* tetragonal TaP$_{2}$ in I4/mmm, no. 139, neutral boron interstitial defect, supercell of 27 atoms: WC electronic DOS in a window of about ±0.4 eV centered on the Fermi energy 0.370 states/eV per atom